DFT results

rev-vdW-DF2 gives hexagonal GeSb4Te7 in P-3m1, #164 (applied [11-20]–[0001] shear of +2.25%) (remark: doubtful: the gap is so narrow that the bands may be crossed or inverted) a computed lowest direct band-gap energy E_dir of 0.096 eV. EAM (force field) predicts that trigonal Pd2Au in P-3m1, #164 (remark: without LO-TO splitting) has an ω_max(Γ) of 174 cm⁻¹.